Calculated properties

| compound | space group | functional | remark | net magnetic moment μ [μ_B/atom] |
|---|---|---|---|---|
| FeGeSi | Cmce | r²SCAN | - | 0.0 |
| Ru2WO6 | P321 | r2SCAN+U | - | 0.2 |
| GeSi | Pmma | r2SCAN+rVV10 | - | 0.0 |
| VFeRuGe | F-43m | r²SCAN | - | 0.0 |
| Y₄B | Cmcm | r²SCAN | - | 0.4 |
| Ba₁₂Lu₅Bi₉O₄₂ | C2/m | DFT-LDA | - | 0.0 |
| PdC (palladium monocarbide) | P-1 | r2SCAN+rVV10 | the magnetic order is undecided | 0.0 |
| Ca3Mg2As2S2 | P21/m | r²SCAN | - | 0.0 |
| Zn₃O₂Se | P4₂/mnm | r2SCAN+rVV10 | - | 0.0 |
| ReFe4 | I4/mmm | r²SCAN | - | 2.0 |
| TiSbTe₄ | P1 | r2SCAN+rVV10 | - | 0.0 |
| Zn₂MoO₅ | Pnma | r²SCAN | - | 0.0 |
| Ge₅Te₃ | R-3m | r2SCAN+rVV10 | - | 0.0 |
| Ni₆Pd₈In | Fmmm | r²SCAN | the magnetic order is undecided | 0.4 |
| Pd₂Au₂MoTe₅ | P-1 | r2SCAN+rVV10 | - | 0.0 |
| Mo₅O₁₄ | P2/m | r2SCAN+U | - | 0.0 |
| Sr2Ti2AsF5 | R-3m | r2SCAN+U | - | 0.0 |
| CaPbMgSnTe4 | Pmmm | r2SCAN+rVV10 | - | 0.0 |
| YPO₄ (yttrium phosphate) | P-4m2 | r²SCAN | - | 0.0 |
| NaNiO₂ (sodium nickel oxide) | Pna2₁ | r2SCAN+U | - | 0.0 |
| Mg₃O₂(SeO₃) | P2₁/c | r2SCAN+rVV10 | - | 0.0 |
| Zn2FeScO5 | Pca21 | r2SCAN+U | - | 0.0 |
| Cu₈MnTa₁₀F₆₀ | P-1 | r2SCAN+U | the magnetic order is undecided | 0.1 |
| Bi₄TeS₅ | Pmc2₁ | r2SCAN+rVV10 | - | 0.0 |
| TiGeNbTe₄ | P-1 | r2SCAN+rVV10 | the magnetic order is undecided | 0.1 |
| NbVAsP | P21/m | r²SCAN | - | 0.0 |
| Hf₅C₂ | R-3m | r²SCAN | - | 0.0 |
| LiZn₂ScS₄ | P3m1 | r²SCAN | - | 0.0 |
| BiFeInTe₄ | P-1 | r2SCAN+rVV10 | - | 0.0 |
| ZnZrN | I4/mmm | r²SCAN | - | 0.0 |
| Ba₃GaAs₃ | Pnma | HSEsol | - | 0.0 |
| Cr₅Ge | P4₂/mmc | r²SCAN | - | 0.0 |